Calculated properties

[DFT (r2SCAN)] ZnSe (F-43m) with In on 6.25% of the Zn sites (1.4×10²¹ cm⁻³), periodic array of neutral dopants, at the undoped r2SCAN lattice (remark: not checked against measurements): mean lattice strain Δa/a on cell relaxation = 0.940 %, dopant-induced linear strain normalized to dopant density = 6.84 Å3, calculated ΔE_g from dopant-induced strain only = -0.121 eV
[DFT (r2SCAN)] MgZnO2 (Pmc21) with 12.5% of the Mg sites occupied by Si (2.6×10²¹ cm⁻³), ordered alloy, periodic dopants in charge state q = 0, undoped lattice parameters from r2SCAN (remark: not checked against measurements): mean lattice strain Δa/a on cell relaxation = 0.445 %, a-axis strain for a fully relaxed cell = -0.351 %, Δb/b₀ on relaxing the cell = 0.482 %, eigenstrain along the c axis = 1.204 %, dopant-induced linear strain normalized to dopant density = 1.68 Å3, calculated ΔE_g from dopant-induced strain only = -0.067 eV
[DFT (r2SCAN)] InAs (F-43m) with Hg on 6.25% of the In sites (1.1×10²¹ cm⁻³), periodic array of neutral dopants, at the undoped r2SCAN+rVV10 lattice (remark: not checked against measurements): mean lattice strain Δa/a on cell relaxation = -0.036 %, dopant-induced linear strain normalized to dopant density = -0.32 Å3, calculated ΔE_g from dopant-induced strain only = 0.006 eV
[DFT (r2SCAN)] GaN:In (P63mc, [In] = 2.7×10²¹ cm⁻³, 6.25% of Ga sites), periodically repeated neutral dopants, lattice constants fixed at the undoped r2SCAN values (remark: not checked against measurements): mean lattice strain Δa/a on cell relaxation = 0.692 %, eigenstrain along the c axis = 0.684 %, stress-free strain perpendicular to c = 0.695 %, dopant-induced linear strain normalized to dopant density = 2.52 Å3, calculated ΔE_g from dopant-induced strain only = -0.139 eV
[DFT (r2SCAN)] B-substituted GaSb (F-43m, 3.12% B occupancy on the Ga site, 5.5×10²⁰ cm⁻³), r2SCAN+rVV10-optimized lattice of the undoped material, ordered uncharged dopants: mean lattice strain Δa/a on cell relaxation = -0.435 %, dopant-induced linear strain normalized to dopant density = -7.92 Å3
[DFT (r2SCAN)] GaAlAs2 (space group P-4m2) in which C replaces 6.25% of the Ga atoms (6.8×10²⁰ cm⁻³), ordered alloy, periodic dopants in charge state q = 0, undoped lattice parameters from r2SCAN (remark: not checked against measurements): mean lattice strain Δa/a on cell relaxation = -0.444 %, eigenstrain along the c axis = -0.484 %, stress-free strain perpendicular to c = -0.425 %, dopant-induced linear strain normalized to dopant density = -6.50 Å3, calculated ΔE_g from dopant-induced strain only = 0.044 eV
[DFT (r2SCAN)] C-substituted AlAs (F-43m, 1.56% C occupancy on the Al site, 3.4×10²⁰ cm⁻³), periodically repeated neutral dopants, lattice constants fixed at the undoped r2SCAN values (remark: not checked against measurements): mean lattice strain Δa/a on cell relaxation = -0.227 %, dopant-induced linear strain normalized to dopant density = -6.66 Å3, calculated ΔE_g from dopant-induced strain only = -0.010 eV
[DFT (r2SCAN)] AlAs (F-43m) with Si on 6.25% of the Al sites (1.4×10²¹ cm⁻³), periodic array of neutral dopants, at the undoped r2SCAN lattice (remark: not checked against measurements): mean lattice strain Δa/a on cell relaxation = -0.208 %, dopant-induced linear strain normalized to dopant density = -1.52 Å3, calculated ΔE_g from dopant-induced strain only = -0.009 eV
[DFT (r2SCAN)] Ge-substituted GaSb (F-43m, 1.56% Ge occupancy on the Sb site, 2.7×10²⁰ cm⁻³), r2SCAN+rVV10-optimized lattice of the undoped material, ordered uncharged dopants: mean lattice strain Δa/a on cell relaxation = -0.122 %, dopant-induced linear strain normalized to dopant density = -4.43 Å3
[DFT (r2SCAN)] Be-substituted GaSb (F-43m, 3.12% Be occupancy on the Ga site, 5.5×10²⁰ cm⁻³), r2SCAN+rVV10-optimized lattice of the undoped material, ordered uncharged dopants: mean lattice strain Δa/a on cell relaxation = -0.285 %, dopant-induced linear strain normalized to dopant density = -5.18 Å3
[DFT (r2SCAN)] 3C-SiC (F-43m) with Tl on 6.25% of the C sites (3.0×10²¹ cm⁻³), periodic array of neutral dopants, at the undoped r2SCAN lattice (remark: not checked against measurements): mean lattice strain Δa/a on cell relaxation = 2.305 %, dopant-induced linear strain normalized to dopant density = 7.62 Å3, calculated ΔE_g from dopant-induced strain only = 0.045 eV
[DFT (r2SCAN)] Ti-doped Si (Fd-3m, 3.12 at.% substitutional Ti, 1.5×10²¹ cm⁻³), periodically repeated neutral dopants, lattice constants fixed at the undoped r2SCAN values: mean lattice strain Δa/a on cell relaxation = 0.495 %, dopant-induced linear strain normalized to dopant density = 3.19 Å3
[DFT (r2SCAN)] heavily O-doped InN (P6₃mc) at a doping level of 4.5×10²⁰ cm⁻³ (1.39% of N replaced), periodically repeated neutral dopants, lattice constants fixed at the undoped r2SCAN values (remark: not checked against measurements): mean lattice strain Δa/a on cell relaxation = 0.052 %, eigenstrain along the c axis = 0.077 %, stress-free strain perpendicular to c = 0.040 %, dopant-induced linear strain normalized to dopant density = 1.17 Å3
[DFT (r2SCAN)] Sb-substituted CdTe (F-43m, 1.56% Sb occupancy on the Te site, 2.3×10²⁰ cm⁻³), r2SCAN+rVV10-optimized lattice of the undoped material, ordered uncharged dopants (remark: not checked against measurements): mean lattice strain Δa/a on cell relaxation = -0.015 %, dopant-induced linear strain normalized to dopant density = -0.65 Å3, calculated ΔE_g from dopant-induced strain only = 0.001 eV
[DFT (r2SCAN)] GaP (F-43m) at 6.25% S occupancy of the P site (1.5×10²¹ S atoms per cm³), periodically repeated neutral dopants, lattice constants fixed at the undoped r2SCAN values (remark: not checked against measurements; rough, as the carriers share unlike valleys): mean lattice strain Δa/a on cell relaxation = 0.035 %, dopant-induced linear strain normalized to dopant density = 0.23 Å3, calculated ΔE_g from dopant-induced strain only = 0.002 eV
[DFT (r2SCAN)] cubic SrTiO3 (Pm-3m) with Cl at 4.17% of the O positions and a dopant density of 2.1 × 10²¹ /cm³, periodically repeated neutral dopants, lattice constants fixed at the undoped r2SCAN values (remark: not checked against measurements; forms that distort the whole host were lower): mean lattice strain Δa/a on cell relaxation = 1.105 %, dopant-induced linear strain normalized to dopant density = 5.27 Å3, calculated ΔE_g from dopant-induced strain only = -0.074 eV